First-principles data

tetragonal calcium strontium tin oxide (CaSrSn2O6) (space group #123); DFT-LDA (remark: doubtful: it includes the strain energy of another functional's geometry); formation energy -2.5 eV per atom
tetragonal tin sulfide (SnS2) (space group #87); r²SCAN+D3(BJ) (remark: doubtful: it includes the strain energy of another functional's geometry); formation energy -0.5 eV per atom; vs measured: SnS2 (P-3m1): formation enthalpy -40 kcal/mol (298 K)
wurtzite BeO (space group #186); GGA-PBEsol; formation energy -2.8 eV per atom; vs measured: formation enthalpy -609.6 kJ/mol (wurtzite, 298 K)
hexagonal In3CuS3Te2 (space group #189); PET-OMAD-S (machine-learned potential); formation energy -0.1 eV per atom